Computed values

| compound | space group | system | functional | remark | result | experimental value |
|---|---|---|---|---|---|---|
| AlO6Sr2Ti | Fm-3m | strontium-site lanthanum, 1 in 8 | SevenNet-0 (machine-learned potential) | - | ΔE<sub>sub</sub> -3.46 eV | - |
| (100) ordered Zr<sub>0.75</sub>Ti<sub>0.25</sub>N surface | I4/mmm | slab thickness = 6.7 Å | optB88-vdW | doubtful | average DOS within approximately ±0.2 eV of the Fermi level 0.393 states/eV per atom | - |
| TiFe<sub>4</sub>Zn | F-43m | neutral iron antisite on the zinc site (Fe<sub>Zn</sub>), simulation box of 24 atoms | LDA | doubtful | average DOS within approximately ±0.4 eV of the Fermi level 0.831 states/eV per atom; spin polarization near the Fermi level -19.36 %; net spin magnetisation per cell 30.57 μ_B; highest spin magnetic moment among all atomic sites 2.973 μ_B | - |
| (10-10) YbPdPb surface | P-62m | slab thickness = 13.5 Å | HSE06 | - | calculated bandgap energy 0.00 eV | - |
| (001) NbGa surface | I4<sub>1</sub>/amd | slab thickness = 9.8 Å | r2SCAN+D3(BJ)-ATM | - | average DOS within approximately ±0.2 eV of the Fermi level 0.357 states/eV per atom | - |
| WCo<sub>2</sub>Ni | I-4m2 | - | PBEsol | without LO-TO splitting | highest phonon wavenumber at q = 0 (without LO–TO splitting) 259 cm⁻¹ | - |
| (11-20) AuCoO<sub>2</sub> surface | R-3m | slab thickness = 4.3 Å | HSE06 | - | net spin moment 0.67 μB per atom | - |
| Sr3MgIn | Cmcm | (010) surface, 11.0 Å film | HSE06 | doubtful: it includes the strain energy of another functional's geometry | surface energy per unit area 0.32 J/m^2 | - |
| GaAl<sub>5</sub> | P-3m1 | - | PBEsol | - | average volume per atom 16.4 Å³/atom | - |
| ordered Si<sub>0.5</sub>Ge<sub>0.5</sub> | P1 | neutral germanium vacancy (V<sub>Ge</sub>) (site 2 of 7), simulation box of 28 atoms | HSE06 | doubtful: a label or description may not fit the structure that was computed | calculated energy of the lowest unoccupied state relative to the highest occupied state 0.000 eV | - |
| Hf<sub>2</sub>TiNi | P4/mmm | - | PBEsol | - | average DOS within approximately ±0.4 eV of the Fermi level 1.051 states/eV per atom | - |
| TiVInC | P-3m1 | neutral carbon vacancy (Vac<sub>C</sub>) (next to 6 V), 32-atom cell, chemical potentials of the pure elements | r²SCAN | - | energy of formation 2.75 eV | - |
| InSb<sub>3</sub>S<sub>6</sub> | Cmc2<sub>1</sub> | freestanding sheet, 1 ML | r2SCAN+D3(BJ) | - | E<sub>vac</sub> − E<sub>CBM</sub> 4.25 eV | - |
| Ba2CuO4 | I4/mmm | Co substituting for Cu, 1 in 5 | r2SCAN+rVV10 | - | average DOS within approximately ±0.4 eV of the Fermi level 0.438 states/eV per atom; spin polarization near the Fermi level -27.86 %; net spin magnetisation per cell 3.354 μ_B; highest spin magnetic moment among all atomic sites 2.091 μ_B | - |
| ordered CaLi<sub>4</sub>As<sub>0.5</sub>P<sub>1.5</sub> | Pm | - | CAM-B3LYP | - | calculated bandgap energy 4.41 eV | - |
| Ba<sub>2</sub>MgB<sub>2</sub>S<sub>6</sub> | C2/m | - | MGGAC | doubtful | directionally averaged hole effective mass (harmonic mean) 0.840 mₑ | - |
| rock-salt InAs | Fm-3m | bismuth replacing arsenic (Bi<sub>As</sub>), 1 out of 16 | HSE03 | doubtful | average DOS within approximately ±0.4 eV of the Fermi level 0.502 states/eV per atom | - |
| (110) BeCd<sub>2</sub>O<sub>3</sub> surface | Cmc2<sub>1</sub> | slab thickness = 10.0 Å | PBEsol | - | E<sub>vac</sub> − E<sub>CBM</sub> 5.15 eV | - |
| Rh<sub>2</sub>Al<sub>5</sub> | P6<sub>3</sub>/mmc | cadmium replacing aluminum (Cd<sub>Al</sub>) (next to 6 Al and 6 Rh), 1 out of 20 | PBEsol | - | ΔE<sub>sub</sub> 1.72 eV | - |
| diamond (C) | - | neutral monovacancy (V<sub>C</sub>), 54-atom cell, chemical potentials of the pure elements | Tersoff (force field) | - | energy of formation 3.46 eV | C (graphite, P63/mmc): vacancy formation energy 7 eV (for C) |
| Cu<sub>2</sub>HgIn<sub>2</sub>S<sub>5</sub> | Cm | - | MACE-MPA-0 (machine-learned potential) | without LO-TO splitting | highest phonon wavenumber at q = 0 (without LO–TO splitting) 315 cm⁻¹ | - |
| HfZr<sub>2</sub>Pd | P4/mmm | - | r²SCAN | - | lattice parameter along the a axis 3.277 Å; cell parameter along the c axis 7.620 Å | - |
| ordered HfPt<sub>6</sub>Al<sub>0.5</sub>Ga<sub>0.5</sub> | I4/mmm | - | rev-vdW-DF2 | doubtful: it includes the strain energy of another functional's geometry | formation energy from the elements -0.85 eV per atom | - |
| (001) Nb<sub>8</sub>Pd surface | Fmmm | slab thickness = 6.9 Å | r2SCAN+SOC | - | work function 4.65 eV | - |
| (010) VNbO<sub>4</sub> surface | Pbcn | slab thickness = 17.2 Å | WC | - | average DOS within approximately ±0.2 eV of the Fermi level 0.467 states/eV per atom; spin polarization near the Fermi level 99.76 %; highest spin magnetic moment among all atomic sites 1.694 μ_B | - |
| KICl<sub>2</sub> | C2/c | - | LDA | - | calculated bandgap energy 2.04 eV | - |
| TaSe<sub>2</sub> | - | niobium replacing tantalum (Nb<sub>Ta</sub>) in a sheet, 1 out of 12 | r²SCAN | doubtful: the cells may differ in a second way, such as a distortion that only some of them made, so their differences needn't come from the stated change | thickness between the outermost atoms 3.438 Å; mean dopant-site bond length (CN = 6) 2.623 Å | - |
| Ca<sub>2</sub>AuZn<sub>4</sub>Si<sub>3</sub> | P-4m2 | neutral silicon vacancy (V<sub>Si</sub>) (8-fold site), simulation box of 30 atoms | PBEsol | - | average DOS within approximately ±0.4 eV of the Fermi level 0.317 states/eV per atom | - |
| Ba<sub>6</sub>GaSb<sub>2</sub> | P-62m | - | r²SCAN | - | average volume per atom 42.2 Å³/atom | - |
| (010) Ca<sub>3</sub>Zn surface | Pnma | slab thickness = 14.9 Å | r²SCAN | - | average DOS within approximately ±0.2 eV of the Fermi level 1.020 states/eV per atom | - |
| (10-10) Sc<sub>6</sub>RuP<sub>2</sub> surface | P-62m | slab thickness = 18.5 Å | HSE06 | - | work function 2.74 eV | - |
| hexagonal InGaO<sub>3</sub> | - | molybdenum replacing gallium (Mo<sub>Ga</sub>), 1 out of 6 | PBEsol+DMFT | - | max. long-lived d moment (PM state) 2.676 μ_B; largest instantaneous d-electron local moment 2.852 μ_B | - |